Simulation summary

Within BEEF-vdW, La$_{3}$Ag$_{2}$NiGa$_{2}$Sn in Amm2 is found to have a calculated VBM–CBM gap of 0.00 eV.